Simulation summary

r2SCAN run on orthorhombic Sc3Nb3Ru10B4 (Amm2, orthorhombic) finished: shortest Ru–B distance = 2.19 Å, shortest Nb–Ru distance = 2.62 Å, shortest Sc–B distance = 2.70 Å
r2SCAN+rVV10 run on triclinic C14H15BrO4S (P-1, triclinic) finished: average Bader charge of C = 0.18 e, average Bader charge of H = 0.07 e, average Bader charge of O = -1.22 e, average Bader charge of S = 1.38 e, average Bader charge of Br = -0.11 e
r2SCAN run on orthorhombic FeCoGaAl (Pmmm, orthorhombic) finished: electric field gradient V_zz at Fe = -3.12 ×10²¹ V/m², asymmetry parameter of the electric field gradient at Fe = 0.39, electric field gradient V_zz at Co = 2.17 ×10²¹ V/m², asymmetry parameter of the electric field gradient at Co = 0.62, magnitude of the Co quadrupole coupling constant = 22.0 MHz, highest Co NQR frequency = 4.53 MHz
r2SCAN run on tetragonal TaW4Cr (P4/mmm, tetragonal) finished: formation energy = 0.03 eV per atom
r2SCAN run on orthorhombic CaLaPdGa (Amm2, orthorhombic) finished: real part ε_1 of the complex permittivity for 633 nm light = -4.3, imaginary part of the relative permittivity at 633 nm = 12
r2SCAN run on CsRh(HF2)F4 (P-1) finished: energy above the ground-state hull = 15 meV/atom, crystal binding energy relative to isolated atoms = 3.60 eV per atom, density ρ = 4.09 g/cm^3
r2SCAN run on tetragonal ScMnRuSi2 (I-4m2, tetragonal) finished: Sc local moment = -0.11 μ_B, Mn local moment = 2.94 μ_B, Ru local moment = 0.09 μ_B, Si local moment = -0.05 μ_B
r2SCAN+rVV10 run on Ac(SH)S (P21/c) finished: shortest H–S distance = 1.35 Å, shortest Ac–S distance = 2.92 Å
r2SCAN run on tetragonal CoNi (P4/nmm, tetragonal) finished: Co 3d projected DOS at the Fermi level (states/eV per Co atom) = 0.69, Ni 3d projected DOS at the Fermi level (states/eV per Ni atom) = 0.81
r2SCAN run on orthorhombic Y3Mn2Ge7 (Cmmm, orthorhombic) finished: electric field gradient V_zz at Mn = -1.44 ×10²¹ V/m², asymmetry parameter of the electric field gradient at Mn = 0.25, magnitude of the Mn quadrupole coupling constant = 11.5 MHz, highest Mn NQR frequency = 3.40 MHz
r2SCAN run on orthorhombic ScRh2Ge (Cmcm, orthorhombic) finished: interband ε_2 at 0.5 eV = 28, interband ε_2 at 0.75 eV = 33, interband ε_2 at 1 eV = 22, interband ε_2 at 1.25 eV = 16, interband ε_2 at 1.5 eV = 16, interband ε_2 at 2 eV = 20
r2SCAN run on monoclinic MgGa6Al2 (C2/c, monoclinic) finished: ω_p = 5.15 eV, v_F,rms = 8.18 ×10⁵ m/s, resistivity–mean free path product (ρλ) = 16.2 ×10⁻¹⁶ Ω m², ω_p,min = 4.21 eV, maximum plasma frequency = 6.34 eV, ρλ along the most favorable axis = 11.4 ×10⁻¹⁶ Ω m²
r2SCAN run on hexagonal Ca2Mg6Sn3 (P-62m, hexagonal) finished: shear modulus G = 20.7 GPa, elastic modulus = 52.7 GPa, Poisson's ratio = 0.27, density ρ = 3.26 g/cm^3, B = 38.7 GPa, universal anisotropy factor A_U = 0.50
HSE06 run on triclinic Y4MgRh3O12 (P-1, triclinic) finished: calculated minimum vertical gap between the valence and conduction bands = 0.27 eV
r2SCAN run on monoclinic Th(AsO4)F (C2/m, monoclinic) finished: average Bader charge of Th = 2.97 e, average Bader charge of As = 2.89 e, average Bader charge of O = -1.27 e, average Bader charge of F = -0.78 e
r2SCAN run on monoclinic GdCd4O(BO3)3 (Cm, monoclinic) finished: mean Gd spin moment together with the spin it induces in its surroundings = 7 μ_B
r2SCAN+rVV10 run on monoclinic Y4AuPTe2 (P2/m, monoclinic) finished: unscreened intraband plasma energy = 2.60 eV, unscreened plasma energy (minimum over polarisation directions) = 2.42 eV, ħω of the lowest plasmon = 15.36 eV, solar energy absorption of an opaque layer = 59 %, visible light transmittance of a 10 nm film = 61 %, width of the hyperbolic region = 0.00 eV
r2SCAN run on Ca2Au3Sn (Pmm2) finished: interband ε_2 at 0.5 eV = 22, interband ε_2 at 0.75 eV = 19, interband ε_2 at 1 eV = 31, interband ε_2 at 1.25 eV = 30, interband ε_2 at 1.5 eV = 17, interband ε_2 at 2 eV = 13
r2SCAN run on orthorhombic ScTiPd4 (Cmcm, orthorhombic) finished: magnitude of the Ti quadrupole coupling constant = 13.9 MHz, highest Ti NQR frequency = 2.88 MHz
r2SCAN + SOC run on orthorhombic Ca2MgBi2 (Ibam, orthorhombic) finished: valence-band spin splitting Δ_v = 0.00 meV, α (VB spin splitting) = 0.00 eV Å, conduction-band spin splitting Δ_c = 0.00 meV, conduction band spin splitting parameter α_c = 0.00 eV Å
r2SCAN run on orthorhombic Y2InN (Cmcm, orthorhombic) finished: real part ε_1 of the complex permittivity for 633 nm light = 5.6, imaginary part of the relative permittivity at 633 nm = 13
r2SCAN run on hexagonal CaPd5 (P6/mmm, hexagonal) (remark: metallic, and in good metals electrons carry most of the heat) finished: electronic thermal conductivity from the Wiedemann–Franz law at room temperature = 36 W m⁻¹ K⁻¹, Pugh's ratio B/G = 2.47, longitudinal speed of sound = 4.74 km/s, transverse wave speed c_T = 2.43 km/s, mean sound velocity v_m = 2.73 km/s, Debye temp. = 310 K, minimum lattice thermal conductivity = 0.78 W m⁻¹ K⁻¹
r2SCAN run on tetragonal La2Sc2Si2C (I4/mmm, tetragonal) finished: mean atoms-in-molecules (AIM) basin volume for La = 24.9 Å3, mean atoms-in-molecules (AIM) basin volume for Sc = 10.9 Å3, mean atoms-in-molecules (AIM) basin volume for Si = 36.1 Å3, mean atoms-in-molecules (AIM) basin volume for C = 16.4 Å3
r2SCAN run on tetragonal Y2TiPd3Ga4 (P-4m2, tetragonal) finished: width of the hyperbolic region = 0.00 eV, absorptive part ε_2 of the interband dielectric function averaged from 800 to 2500 nm = 41